According to revPBE, a nanosheet of Sb2SeTe2 (remark: doubtful) has an electron affinity of 4.16 eV. According to r2SCAN, a nanosheet of Mg2CaCl6 has an electron affinity of 2.35 eV. According to PBE, a nanosheet of ordered SnS0.5Se0.5 has an electron affinity of 3.28 eV. At the rev-vdW-DF2 level, a nanosheet of MoV2WO10 (biaxially strained in plane by -0.5%) shows an electron affinity of 5.70 eV. According to PBEsol, a nanosheet of Ge2PBr (biaxially strained in plane by -2.4%) has an electron affinity of 4.36 eV. At the HSE06@PBE level, a nanosheet of Sb4S3SeTe2 (-1.2% in-plane uniaxial strain perpendicular to the shortest lattice vector) (remark: doubtful) shows an electron affinity of 4.21 eV. According to r2SCAN, a nanosheet of ordered PbS0.5Se0.5 (remark: doubtful) has an electron affinity of 2.69 eV. At the HSE06 level, a nanosheet of MoS2 (uniaxial ε = +0.75% along the shortest lattice translation) shows an electron affinity of 4.04 eV. According to RPBE, a sheet of ZrNBr (-1% biaxial strain in its plane) has an electron affinity of 4.59 eV. According to PBE0@PBE, a nanosheet of CaBr2 (keeping the PbBr2 lattice) has an electron affinity of 1.78 eV. According to PBEsol, a nanosheet of MgSnO2 (biaxially strained in plane by -2%) has an electron affinity of 3.11 eV. According to PBEsol, a nanosheet of GaAl2In3Se6 (biaxially strained in plane by +0.75%) (remark: doubtful) has an electron affinity of 4.43 eV. At the PBE level, a sheet of PbI2 shows an electron affinity of 3.96 eV. According to HSE06@PBE, a sheet of WMoS4 has an electron affinity of 3.60 eV. At the r2SCAN level, a nanosheet of HfSSe (biaxially strained in plane by +2.4%) shows an electron affinity of 5.00 eV. According to PBE, a sheet of InGaSSe (remark: doubtful) has an electron affinity of 4.69 eV. At the PBEsol level, a nanosheet of BiSbTe3 shows an electron affinity of 4.41 eV. At the r2SCAN level, a nanosheet of CdSnSe2 (uniaxially strained by +3% along a shortest lattice vector, transverse dimensions unchanged) (remark: doubtful) shows an electron affinity of 4.21 eV. According to r2SCAN, a sheet of Hf3TiS8 (+1% biaxial strain in its plane) has an electron affinity of 5.64 eV. At the PBE level, a nanosheet of NbTaSe2S2I4 (+3% in-plane uniaxial strain perpendicular to the shortest lattice vector) shows an electron affinity of 3.63 eV. At the PBE level, a nanosheet of GeSb2SeTe3 (biaxially strained in plane by +1%) (remark: doubtful) shows an electron affinity of 4.35 eV. According to PBEsol, a nanosheet of MoSSe (remark: doubtful) has an electron affinity of 4.32 eV. At the PBE+D3(BJ) level, a nanosheet of GaTe shows an electron affinity of 3.79 eV. According to HSE03, a nanosheet of HfSeTe has an electron affinity of 4.67 eV. According to MS2, a nanosheet of GeBiSbS4 (remark: doubtful) has an electron affinity of 5.99 eV. At the PBE level, a nanosheet of MoZrS4 (biaxially strained in plane by +3.6%) shows an electron affinity of 6.20 eV. According to optB88-vdW, a sheet of ZrSSe (remark: doubtful) has an electron affinity of 5.42 eV. At the HSE06 level, a nanosheet of CrOCl shows an electron affinity of 4.08 eV. At the PBE level, a nanosheet of Hf2S2SeTe (biaxially strained in plane by +1.2%) shows an electron affinity of 4.82 eV. According to SCAN, a nanosheet of GaIn3Te2Se2 (+2% in-plane uniaxial strain perpendicular to the shortest lattice vector, other dimensions fixed) (remark: doubtful) has an electron affinity of 4.33 eV. At the LDA level, a sheet of SnSe (on the lattice of GeSe) shows an electron affinity of 3.50 eV. At the HSEsol level, a nanosheet of GeSe (keeping the GeS lattice) shows an electron affinity of 3.37 eV.